Calculated properties

Formula; Space group; Method; Remark; Enthalpy of formation [eV atom⁻¹]
CuAg7O4; R-3m; MACE-MPA-0 (machine-learned potential); -; -0.2
CdSSnTe; R3m; LAK; doubtful: it includes the strain energy of another functional's geometry; -0.4
Hg3Zn3Ga2; Amm2; PBEsol; -; 0.1
AlLiO6Sn2; Pmm2; SCAN; doubtful: it includes the strain energy of another functional's geometry; -2.0
ordered IrGe0.25Si0.75; Pm; PBE; -; -0.6
HfO8Si3; C2; SevenNet-l3i5 (machine-learned potential); -; -2.9
Cu7GeSi; P3m1; PBEsol; doubtful: it includes the strain energy of another functional's geometry; 0.0
ordered Al0.75Ga0.25P; P-43m; PET-OMat-S (machine-learned potential); -; -0.6
Al3C5Zr3; P63/mmc; SevenNet-l3i5 (machine-learned potential); -; -0.6
ordered Ti0.5Hf0.5WSi2; Pmm2; LDA; -; -0.3
Ge4Ni3Pt; Pm; PET-OMat-S (machine-learned potential); -; -0.3
HfO4Te; Cmmm; MACE-MPA-0+D3(BJ) (machine-learned potential); -; -2.4